According to GGA-PBEsol, RuCu7 in Fm-3m has a Voigt-Reuss-Hill Poisson ratio ν_VRH of 0.360, a longitudinal sound velocity vl (polycrystalline) of 5.196 km s⁻¹, a polycrystalline transverse sound velocity of 2.431 km s⁻¹ and a Debye temperature derived from elastic moduli of 359.0 K. According to GGA-PBEsol, tetragonal PdCu₅Ti₂ in I4/mmm has a Voigt-Reuss-Hill Poisson ratio ν_VRH of 0.390, a longitudinal sound velocity vl (polycrystalline) of 4.988 km s⁻¹, a polycrystalline transverse sound velocity of 2.118 km s⁻¹ and a Debye temperature derived from elastic moduli of 302.2 K. At the GGA-PBEsol level, TaIr in Cmcm shows a Voigt-Reuss-Hill Poisson ratio ν_VRH of 0.348, a longitudinal sound velocity vl (polycrystalline) of 4.611 km s⁻¹, a polycrystalline transverse sound velocity of 2.225 km s⁻¹ and a Debye temperature derived from elastic moduli of 294.7 K. At the r²SCAN level, orthorhombic AgMg₂Eu in Cmcm shows a Voigt-Reuss-Hill Poisson ratio ν_VRH of 0.268, a longitudinal sound velocity vl (polycrystalline) of 3.620 km s⁻¹, a polycrystalline transverse sound velocity of 2.039 km s⁻¹ and a Debye temperature derived from elastic moduli of 229.5 K. According to GGA-PBEsol, cubic Ni₂Mo in Fd3̄m has a Voigt-Reuss-Hill Poisson ratio ν_VRH of 0.292, a longitudinal sound velocity vl (polycrystalline) of 6.666 km s⁻¹, a polycrystalline transverse sound velocity of 3.611 km s⁻¹ and a Debye temperature derived from elastic moduli of 526.8 K. According to GGA-PBEsol, orthorhombic ZnBa₂ in Amm2 has a Voigt-Reuss-Hill Poisson ratio ν_VRH of 0.291, a longitudinal sound velocity vl (polycrystalline) of 2.436 km s⁻¹, a polycrystalline transverse sound velocity of 1.322 km s⁻¹ and a Debye temperature derived from elastic moduli of 124.7 K. At the HISS level, cubic Cr₃NbC₄ in Pm3̄m shows a Voigt-Reuss-Hill Poisson ratio ν_VRH of 0.227, a longitudinal sound velocity vl (polycrystalline) of 8.969 km s⁻¹, a polycrystalline transverse sound velocity of 5.330 km s⁻¹ and a Debye temperature derived from elastic moduli of 822.9 K. According to GGA-PBEsol, orthorhombic YCaGe₂ in Amm2 has a Voigt-Reuss-Hill Poisson ratio ν_VRH of 0.214, a longitudinal sound velocity vl (polycrystalline) of 5.159 km s⁻¹, a polycrystalline transverse sound velocity of 3.113 km s⁻¹ and a Debye temperature derived from elastic moduli of 361.5 K. At the GGA-PBEsol level, cubic Al₇Nb in Fm3̄m shows a Voigt-Reuss-Hill Poisson ratio ν_VRH of 0.362, a longitudinal sound velocity vl (polycrystalline) of 6.381 km s⁻¹, a polycrystalline transverse sound velocity of 2.971 km s⁻¹ and a Debye temperature derived from elastic moduli of 394.9 K. According to GGA-PBEsol, V2CuGa in Pmmm has a Voigt-Reuss-Hill Poisson ratio ν_VRH of 0.336, a longitudinal sound velocity vl (polycrystalline) of 5.889 km s⁻¹, a polycrystalline transverse sound velocity of 2.929 km s⁻¹ and a Debye temperature derived from elastic moduli of 418.9 K. According to GGA-PBEsol, orthorhombic AuCaBa₂ in Amm2 has a Voigt-Reuss-Hill Poisson ratio ν_VRH of 0.321, a longitudinal sound velocity vl (polycrystalline) of 2.250 km s⁻¹, a polycrystalline transverse sound velocity of 1.155 km s⁻¹ and a Debye temperature derived from elastic moduli of 111.1 K. At the HSE level, CsRbS in F-43m shows a Voigt-Reuss-Hill Poisson ratio ν_VRH of 0.336, a longitudinal sound velocity vl (polycrystalline) of 2.825 km s⁻¹, a polycrystalline transverse sound velocity of 1.403 km s⁻¹ and a Debye temperature derived from elastic moduli of 134.3 K. According to r²SCAN, orthorhombic PtTa in Cmcm has a Voigt-Reuss-Hill Poisson ratio ν_VRH of 0.382, a longitudinal sound velocity vl (polycrystalline) of 4.244 km s⁻¹, a polycrystalline transverse sound velocity of 1.858 km s⁻¹ and a Debye temperature derived from elastic moduli of 244.9 K. According to r²SCAN, cubic Hf₂C in Fd3̄m has a Voigt-Reuss-Hill Poisson ratio ν_VRH of 0.277, a longitudinal sound velocity vl (polycrystalline) of 4.614 km s⁻¹, a polycrystalline transverse sound velocity of 2.563 km s⁻¹ and a Debye temperature derived from elastic moduli of 334.6 K. According to MACE-MPA-0 (machine-learned potential), NaLi3HfS4 in P-43m has a Voigt-Reuss-Hill Poisson ratio ν_VRH of 0.250, a longitudinal sound velocity vl (polycrystalline) of 4.158 km s⁻¹, a polycrystalline transverse sound velocity of 2.401 km s⁻¹ and a Debye temperature derived from elastic moduli of 270.6 K. According to GGA-PBEsol, cubic Cu₄Si in Im3̄m has a Voigt-Reuss-Hill Poisson ratio ν_VRH of 0.334, a longitudinal sound velocity vl (polycrystalline) of 5.083 km s⁻¹, a polycrystalline transverse sound velocity of 2.538 km s⁻¹ and a Debye temperature derived from elastic moduli of 347.4 K.